Calculated properties

Crystal  Case  Functional  Remark  Result
interstitial Cl in amorphous In-Zn oxide (In:Zn = 1:1)  mean over sites, Fermi level at the conduction band minimum, against ½Cl2  DFT-r2SCAN  a learned potential made the glass; not checked against measurements  energy of formation for charge state -1 -0.52 eV
reaction AlH(N(CH3)3)* → Al(N(CH3)3)* + H* on Al-terminated γ-TiAl(110)  -  RPBE//rev-vdW-DF2  this method puts whole depositions too far uphill  energy of reaction with all species adsorbed separately -0.26 eV
polar orthorhombic (Pca21) HfO₂ with Zr on 25% of the cation sites  cell relaxed to zero stress, single Hf₂₄Zr₈O₆₄ SQS, all units switched together via the tetragonal structure  DFT-PBEsol  not checked against measurements  activation barrier for ferroelectric switching 69.1 meV per formula unit; E_reversed − E_initial (dopants fixed in place) -0.1 meV per formula unit; P_sp (half the switching charge along c) 54.4 μC cm⁻²
Σ5 (210)[001] symmetric tilt CSL boundary in L1₂ Al₃Sc with Al substituted by Cu  on the Al site under the strongest compression, 1 solute/1.12 nm²  DFT-r2SCAN  not checked against measurements  segregation energy E_seg (zero: solute substituting in bulk Al₃Sc, negative: bound) -0.10 eV